First-principles data

Q: What does DFT-HSE06 give for ZrV2SSe5 (space group #156)?
A: The net spin moment is 0.23 μB/atom.

Task: estimate the DFT-PBE result for SbCrO3 (space group #99) (pressurized to 6 GPa).
Answer: net spin moment 0.59 μB/atom